{"formula": "Mg3Sn2SiN6", "sg": "P31m", "xc": "GGA-PBE", "Γ-point frequency of the computational cell's topmost phonon branch [cm^-1]": 935.2, "mixing energy relative to MgSnN2 and MgSiN2 in the P3m1 structure [meV per atom]": -33.25}